Computed values

Q: What does PBE+D3(BJ) give for Sb_Sn (site 1 of 2) in Sn3ZnO4 [I4mm] (with 8.33% antimony)?
A: The lattice constant a is 5.405 Å and the mean distance from the doped site to its 4 nearest neighbours is 2.117 Å.

Q: What does DFT (r2SCAN) give for Ga substituting for Sn (next to 4 S and 2 Se) in Sn4S5Se3 [R3m] (12.5% Ga)?
A: The lattice constant a is 7.369 Å, the lattice constant c is 18.67 Å, the mean distance from the doped site to its 6 nearest neighbours is 2.544 Å and the change in volume per atom is -1.971 %.

Q: What does DFT-PBE give for NaBiS2 [R-3m]?
A: The lattice constant a is 4.069 Å and the lattice constant c is 20.44 Å.

Task: estimate the DFT-PBEsol result for N substituting for C in Si3C [Pmn21] (1 in 8).
Answer: lattice constant a 3.378 Å, lattice constant b 5.748 Å, lattice constant c 6.014 Å, mean distance from the doped site to its 4 nearest neighbours 1.937 Å and change in volume per atom -0.318 %

Q: What does DFT-PBE give for Ga2BAs3 [Cm]?
A: The lattice constant a is 6.707 Å, the lattice constant b is 11.52 Å and the lattice constant c is 3.821 Å.

Q: What does DFT-PBE give for In substituting for Al in AlN [F-43m] (1 in 27)?
A: The lattice constant a is 4.429 Å, the mean distance from the doped site to its 4 nearest neighbours is 2.106 Å and the change in volume per atom is 1.579 %.

Task: estimate the DFT-PBE result for NiIn4 [Ccce].
Answer: lattice constant a 6.260 Å, lattice constant b 12.17 Å, lattice constant c 6.174 Å, density 7.315 g/cm³, mean distance to the nearest neighbour 2.705 Å and shortest distance between two atoms 2.705 Å

Task: estimate the DFT (LDA) result for MnSe [Fm-3m].
Answer: lattice constant a 5.104 Å, density 6.689 g/cm³, mean distance to the nearest neighbour 2.552 Å and shortest distance between two atoms 2.552 Å
In experiments on MnSe (cubic, Fm-3m), the density is 5.35 g/cm³.

Task: estimate the DFT-PBEsol result for CoNiCu [Imm2].
Answer: lattice constant a 2.459 Å, lattice constant b 3.520 Å, lattice constant c 7.412 Å, density 9.378 g/cm³, mean distance to the nearest neighbour 2.450 Å and shortest distance between two atoms 2.450 Å

Task: estimate the DFT-PBE result for half-Heusler NiMnSb [F-43m].
Answer: lattice constant a 5.910 Å, density 7.575 g/cm³, mean distance to the nearest neighbour 2.559 Å and shortest distance between two atoms 2.559 Å
In experiments on NiMnSb (F-43m), a = 5.904 Å (half-Heusler) and the density is 7530 kg/m³ (C1_b half-Heusler).

Task: estimate the DFT-PBEsol result for F_O (next to 2 Al, 1 Ga and 1 Zn) in Zn2GaAl3O8 [R-3m] (sublattice concentration 1/16).
Answer: lattice constant a 5.790 Å, lattice constant c 14.46 Å, mean distance from the doped site to its 4 nearest neighbours 2.126 Å and change in volume per atom 2.791 %

Task: estimate the DFT-PBEsol result for B substituting for N (next to 2 Hf, 2 Ti and 2 Zr) in HfZr2TiN2 [Amm2] (1 in 8).
Answer: lattice constant a 3.234 Å, lattice constant b 7.658 Å, lattice constant c 7.221 Å, mean distance from the doped site to its 6 nearest neighbours 2.290 Å and change in volume per atom 1.800 %

Q: What does DFT (r2SCAN) give for SrSi2 [Fddd]?
A: The lattice constant a is 6.290 Å, the lattice constant b is 6.297 Å, the lattice constant c is 13.83 Å, the density is 3.487 g/cm³, the mean distance to the nearest neighbour is 2.613 Å and the mean distance from Sr to its 12 nearest neighbours is 3.302 Å.
As measured, SrSi2 (phase not stated) has a density of 3.35 g/cm³ (cubic).

Task: estimate the DFT-PBEsol result for Al5AsSb4 [R3m].
Answer: lattice constant a 4.295 Å, lattice constant c 52.61 Å, density 4.130 g/cm³, mean distance to the nearest neighbour 2.604 Å and shortest distance between two atoms 2.470 Å

Q: What does DFT (r2SCAN) give for N_O (4-fold site) in Na2Zn2O3 [P4_32_12] (sublattice concentration 1/12)?
A: The lattice constant a is 6.181 Å, the lattice constant c is 9.356 Å, the mean distance from the doped site to its 2 nearest neighbours is 1.913 Å and the change in volume per atom is 0.568 %.

Q: What does DFT-PBEsol give for PbBi [P21/m]?
A: The lattice constant a is 3.390 Å, the lattice constant b is 4.525 Å, the lattice constant c is 8.256 Å, the density is 11.07 g/cm³, the mean distance to the nearest neighbour is 3.289 Å and the β of the conventional cell is 99.81 °.